Calculated properties

At the r2SCAN level, the recoil ejection of Cl from the surface of clean Ge(100)-p(2×2) buckled-dimer surface after addition of 0.8 HCl per nm² (momentum imparted along the outward normal to the topmost atom, Cl, held to the surface by 1 Cl-Ge bond, 1.28 nm² surface cell at 0 K) shows a length of its Cl-Ge bond to the surface (before the kick) of 2.20 Å and a Bader charge of the kicked Cl (before the kick) of -0.55 e.